Simulation summary

1. TiNb4Mo3 (Pmmm): DFT (r2SCAN) electrical resistivity due to phonon scattering at 300 K in the direction of highest conductivity, calculated with r²SCAN 14.19 micro-ohm cm, resistivity ratio of the least conductive to the most conductive direction at the r2SCAN level 1.90, r2SCAN electron-phonon resistivity at 77 K in the Ziman approximation 2.64 micro-ohm cm, temperature coefficient of the phonon-limited resistivity at 300 K in r2SCAN 0.368 % per K, electron transport lifetime τtr at 300 K (Drude model, r2SCAN) 7.2 fs, unscreened plasma frequency ωp from the r²SCAN functional 5.99 eV
2. CsPb12 (I4/mmm): DFT (r2SCAN) electrical resistivity due to phonon scattering at 300 K in the direction of highest conductivity, calculated with r²SCAN 91.82 micro-ohm cm, resistivity ratio of the least conductive to the most conductive direction at the r2SCAN level 1.33, r2SCAN electron-phonon resistivity at 77 K in the Ziman approximation 27.16 micro-ohm cm, temperature coefficient of the phonon-limited resistivity at 300 K in r2SCAN 0.335 % per K, electron transport lifetime τtr at 300 K (Drude model, r2SCAN) 2.6 fs, unscreened plasma frequency ωp from the r²SCAN functional 4.12 eV
3. La4GaTe3 (P2/c): DFT (r2SCAN) electrical resistivity due to phonon scattering at 300 K in the direction of highest conductivity, calculated with r²SCAN 44.96 micro-ohm cm
4. Na3Hg4Tl2 (Cccm): DFT (r2SCAN) electrical resistivity due to phonon scattering at 300 K in the direction of highest conductivity, calculated with r²SCAN 15.83 micro-ohm cm
5. ZrNb2AlC2 (P63/mmc): DFT (r2SCAN) electrical resistivity due to phonon scattering at 300 K in the direction of highest conductivity, calculated with r²SCAN 13.88 micro-ohm cm
6. Lu4S3 (R-3m): DFT (r2SCAN) electrical resistivity due to phonon scattering at 300 K in the direction of highest conductivity, calculated with r²SCAN 55.88 micro-ohm cm
7. Sc5As2Se4 (C2/m): DFT (r2SCAN) electrical resistivity due to phonon scattering at 300 K in the direction of highest conductivity, calculated with r²SCAN 23.74 micro-ohm cm
8. Hf4GaGe (I422): DFT (r2SCAN) electrical resistivity due to phonon scattering at 300 K in the direction of highest conductivity, calculated with r²SCAN 19.75 micro-ohm cm
9. BaThCd4 (P6/mmm): DFT (r2SCAN) electrical resistivity due to phonon scattering at 300 K in the direction of highest conductivity, calculated with r²SCAN 42.65 micro-ohm cm
10. BaZn (Pm-3m): DFT (r2SCAN) electrical resistivity due to phonon scattering at 300 K in the direction of highest conductivity, calculated with r²SCAN 27.56 micro-ohm cm
11. ScHf2Sb (P42/mmc): DFT (r2SCAN) electrical resistivity due to phonon scattering at 300 K in the direction of highest conductivity, calculated with r²SCAN 58.00 micro-ohm cm, resistivity ratio of the least conductive to the most conductive direction at the r2SCAN level 1.60, r2SCAN electron-phonon resistivity at 77 K in the Ziman approximation 15.37 micro-ohm cm, temperature coefficient of the phonon-limited resistivity at 300 K in r2SCAN 0.347 % per K, electron transport lifetime τtr at 300 K (Drude model, r2SCAN) 5.1 fs, unscreened plasma frequency ωp from the r²SCAN functional 3.53 eV
12. alpha-moly disilicide (I4/mmm): DFT (r2SCAN) electrical resistivity due to phonon scattering at 300 K in the direction of highest conductivity, calculated with r²SCAN 11.62 micro-ohm cm, resistivity ratio of the least conductive to the most conductive direction at the r2SCAN level 1.44, r2SCAN electron-phonon resistivity at 77 K in the Ziman approximation 1.03 micro-ohm cm, temperature coefficient of the phonon-limited resistivity at 300 K in r2SCAN 0.433 % per K, electron transport lifetime τtr at 300 K (Drude model, r2SCAN) 63.0 fs, unscreened plasma frequency ωp from the r²SCAN functional 2.31 eV
13. YZr2N3 (I4/mmm): DFT (r2SCAN) electrical resistivity due to phonon scattering at 300 K in the direction of highest conductivity, calculated with r²SCAN 21.05 micro-ohm cm
14. Nd2MgSb4 (P-4m2): DFT (r2SCAN) electrical resistivity due to phonon scattering at 300 K in the direction of highest conductivity, calculated with r²SCAN 27.38 micro-ohm cm
15. YZrN2 (R-3m): DFT (r2SCAN) electrical resistivity due to phonon scattering at 300 K in the direction of highest conductivity, calculated with r²SCAN 12.81 micro-ohm cm, resistivity ratio of the least conductive to the most conductive direction at the r2SCAN level 1.12, r2SCAN electron-phonon resistivity at 77 K in the Ziman approximation 0.82 micro-ohm cm, temperature coefficient of the phonon-limited resistivity at 300 K in r2SCAN 0.468 % per K, electron transport lifetime τtr at 300 K (Drude model, r2SCAN) 9.4 fs, unscreened plasma frequency ωp from the r²SCAN functional 6.16 eV
16. NiIrSi (F-43m): DFT (r2SCAN) electrical resistivity due to phonon scattering at 300 K in the direction of highest conductivity, calculated with r²SCAN 4.31 micro-ohm cm
17. Y4ThAs5 (I4/m): DFT (r2SCAN) electrical resistivity due to phonon scattering at 300 K in the direction of highest conductivity, calculated with r²SCAN 18.00 micro-ohm cm, resistivity ratio of the least conductive to the most conductive direction at the r2SCAN level 1.05, r2SCAN electron-phonon resistivity at 77 K in the Ziman approximation 2.54 micro-ohm cm, temperature coefficient of the phonon-limited resistivity at 300 K in r2SCAN 0.366 % per K, electron transport lifetime τtr at 300 K (Drude model, r2SCAN) 22.4 fs, unscreened plasma frequency ωp from the r²SCAN functional 3.46 eV
18. Na2Pt3Al9 (Cmcm): DFT (r2SCAN) electrical resistivity due to phonon scattering at 300 K in the direction of highest conductivity, calculated with r²SCAN 22.14 micro-ohm cm
19. MgCu2 (Fd-3m): DFT (r2SCAN) electrical resistivity due to phonon scattering at 300 K in the direction of highest conductivity, calculated with r²SCAN 4.67 micro-ohm cm
20. ZrNbC2 (R-3m): DFT (r2SCAN) electrical resistivity due to phonon scattering at 300 K in the direction of highest conductivity, calculated with r²SCAN 20.34 micro-ohm cm
21. rock-salt hafnium(IV) carbide (Fm-3m): DFT (r2SCAN) electrical resistivity due to phonon scattering at 300 K in the direction of highest conductivity, calculated with r²SCAN 12.98 micro-ohm cm, resistivity ratio of the least conductive to the most conductive direction at the r2SCAN level 1.00, r2SCAN electron-phonon resistivity at 77 K in the Ziman approximation 0.96 micro-ohm cm, temperature coefficient of the phonon-limited resistivity at 300 K in r2SCAN 0.509 % per K, electron transport lifetime τtr at 300 K (Drude model, r2SCAN) 27.9 fs, unscreened plasma frequency ωp from the r²SCAN functional 3.67 eV
22. Sm2Pd4Ga3 (Cmce): DFT (r2SCAN) electrical resistivity due to phonon scattering at 300 K in the direction of highest conductivity, calculated with r²SCAN 87.46 micro-ohm cm
23. TiN (titanium(III) nitride): DFT (r2SCAN) electrical resistivity due to phonon scattering at 300 K in the direction of highest conductivity, calculated with r²SCAN 16.48 micro-ohm cm, resistivity ratio of the least conductive to the most conductive direction at the r2SCAN level 1.00, r2SCAN electron-phonon resistivity at 77 K in the Ziman approximation 1.19 micro-ohm cm, temperature coefficient of the phonon-limited resistivity at 300 K in r2SCAN 0.435 % per K, electron transport lifetime τtr at 300 K (Drude model, r2SCAN) 4.8 fs, unscreened plasma frequency ωp from the r²SCAN functional 7.86 eV; vs measured: plasma energy = 7 eV
24. Mg2Ga5 (I4/mmm): DFT (r2SCAN) electrical resistivity due to phonon scattering at 300 K in the direction of highest conductivity, calculated with r²SCAN 13.65 micro-ohm cm